Calculated properties

When ThAl3 (hexagonal, P63/mmc) is measured, the density is 6.14 g/cm³ (powder, experimental density; X-ray density is identical). cubic Th-Al compound ThAl3 (Pm-3m, cubic) was studied in r2SCAN meta-GGA, where its density equals 6.02 g/cm³, its energy above competing phases equals 128 meV/atom, its cohesive energy equals 4.48 eV/atom and its states at Fermi level equals 0.48 per eV per atom.
Within HSE06 hybrid DFT, orthorhombic BaGeMoO6 (Fddd, orthorhombic) is found to have a volume of 16 Å³/atom.